Pt4Bi7Sb [R3] | SevenNet-l3i5 (machine-learned potential) | E_f: -0.3 eV/atom